Calculated properties

Cl2 adsorbed on Si0.5Ge0.5(100), with OH on each dimer's Si and H on its Ge, on alternate sides of the row (coverage 0.82 per nm², intact) was studied in r²SCAN+rVV10 (remark: one random arrangement of the alloy; at best metastable, as a reacted form is lower in r2SCAN+rVV10), where its net QTAIM charge of the adsorbate equals -0.08 e and its VL shift upon adsorption equals 0.15 eV.
P at the coherent interface of Ir(111) with Ru(0001) (one solute atom per 0.77 nm², matched at 1:1 surface cells, rotated by 0°, Ru strained by 0.5% and 0.5%) was studied in PBEsol (remark: the same calculation in r2SCAN missed its lab check; an idealized interface, with no sites tried inside the Ru; the conductor would break within itself first), where its Rice-Wang change in cleavage work per impurity atom (negative when embrittling), impurity left on the Ir side of the cleaved interface equals -3.24 eV.